First-principles data

| Crystal | Symmetry | Functional | Electronic mean free path ℓ (300 K, phonon scattering only) [nm] | Phonon-limited electrical resistivity at room temperature [μΩ·cm] |
|---|---|---|---|---|
| MnFe<sub>6</sub>Co<sub>2</sub> | C2/m | phonons alone in PBEsol, with the spins held in order, at 300 K | 5.9 | 16.97 |